DFT results

Within DFT (r2SCAN), the P63mc phase of GaN incorporating 1.2×10²¹ P atoms per cm³ in place of 2.78% of its N atoms (neutral dopants in a periodic supercell, undoped r2SCAN lattice parameters, without SOC) (remark: not checked against measurements) is found to have a doping-induced shift of the lowest sublevel of the split valence band edge of -0.233 eV, a SW of the lowest VBM sublevel of 44 %, an energy shift upon doping of the second-lowest component of the split valence band maximum of 0.324 eV and a spectral weight of the second-lowest VBM-derived level of 52 %.

In2O3 (Ia-3) with S on 2.08% of the O sites (9.5×10²⁰ cm⁻³) (periodic array of neutral dopants, at the undoped r2SCAN lattice, no spin-orbit coupling) was studied in HSE06 on r2SCAN geometries (remark: not checked against measurements), where its doping-induced shift of the lowest sublevel of the split valence band edge equals -0.079 eV, its SW of the lowest VBM sublevel equals 20 %, its energy shift upon doping of the second-lowest component of the split valence band maximum equals -0.006 eV and its spectral weight of the second-lowest VBM-derived level equals 67 %.

Within TASK on r2SCAN geometries, F-43m GaP containing 7.7×10²⁰ cm⁻³ of Si_P defects (3.12% of P sites) (neutral dopants in a periodic supercell, undoped r2SCAN lattice parameters, without SOC) (remark: not checked against measurements) is found to have a doping-induced shift of the lowest sublevel of the split valence band edge of -0.693 eV, a SW of the lowest VBM sublevel of 9 %, an energy shift upon doping of the second-lowest component of the split valence band maximum of 0.180 eV and a spectral weight of the second-lowest VBM-derived level of 90 %.

Within LAK on r2SCAN+rVV10 geometries, 2H-phase MoS<sub>2</sub> (P63/mmc) with 2% Zr-for-Mo substitution (dopant concentration 3.7×10²⁰ cm⁻³) (ordered uncharged dopants in a bulk layered crystal, r2SCAN+rVV10-optimized lattice of the undoped material, spin-orbit effects ignored) (remark: not checked against measurements; its carriers just fill a band of the ordered array, and might be free in a random alloy) is found to have a doping-induced shift of the lowest sublevel of the split valence band edge of -0.423 eV, a SW of the lowest VBM sublevel of 12 %, an energy shift upon doping of the second-lowest component of the split valence band maximum of 0.089 eV and a spectral weight of the second-lowest VBM-derived level of 86 %.

Within DFT (r2SCAN), heavily Pb-doped 4H-SiC (P6_3mc) with 6.25% substitution on the Si sublattice (3.0×10²¹ cm⁻³) (neutral impurity under periodic boundary conditions, hexagonal-layer site surrounded by 4 C, site-symmetry group 3m, cell held at the undoped r2SCAN lattice, without spin-orbit coupling) (remark: not checked against measurements; another form is close in energy, and other methods may prefer it; the valence band edge is ill-defined) is found to have a doping-induced shift of the lowest sublevel of the split valence band edge of -0.358 eV, a SW of the lowest VBM sublevel of 42 %, an energy shift upon doping of the second-lowest component of the split valence band maximum of 0.315 eV and a spectral weight of the second-lowest VBM-derived level of 49 %.

Within TASK on r2SCAN geometries, 4H-SiC (P63mc) with Mn on 6.25% of the Si sites (3.0×10²¹ cm⁻³) (periodic array of neutral dopants, site beside 4 C (quasi-cubic), at the undoped r2SCAN lattice, site symmetry 3m, no spin-orbit coupling) (remark: not checked against measurements; another form is close in energy, and other methods may prefer it) is found to have a shift due to doping of the lowest-energy majority-spin level arising from the splitting of the valence band maximum (VBM) of -0.179 eV, a spectral weight of the lowest majority-spin VBM-derived level of 73 %, a doping-induced energy shift of the second-lowest VBM sublevel, majority spin of 2.010 eV and a spectral weight of the second-lowest-energy component of the split valence band maximum in the majority-spin channel of 12 %.

Within LAK on r2SCAN geometries, orthorhombic Pmc2₁ MgZnO<sub>2</sub> with F at 2.6×10²¹ cm⁻³ on 6.25% of O sites (ordered alloy, periodic array of neutral dopants, site beside 2 Mg and 2 Zn, at the undoped r2SCAN lattice, site symmetry m, no spin-orbit coupling) (remark: not checked against measurements; another form is close in energy, and other methods may prefer it) is found to have a doping-induced shift of the lowest sublevel of the split valence band edge of -0.472 eV, a SW of the lowest VBM sublevel of 10 %, an energy shift upon doping of the second-lowest component of the split valence band maximum of -0.071 eV and a spectral weight of the second-lowest VBM-derived level of 76 %.

Within LAK on r2SCAN geometries, InAs (F-43m) with Sn on 1.56% of the As sites (2.8×10²⁰ cm⁻³) (periodic array of neutral dopants, at the undoped r2SCAN+rVV10 lattice, no spin-orbit coupling) (remark: not checked against measurements; its carriers are neither clearly free nor bound; the valence band edge is ill-defined) is found to have a doping-induced valence-band-edge shift ΔE<sub>v</sub> for the lowest split component (minority spin) of -0.190 eV, a minority-spin spectral weight of the lowest level of the split valence band edge of 37 %, an energy shift on doping of the second-lowest component of the split valence band maximum in the minority-spin channel of 0.189 eV and a VBM spectral weight in the second lowest of its split levels (minority spin) of 62 %.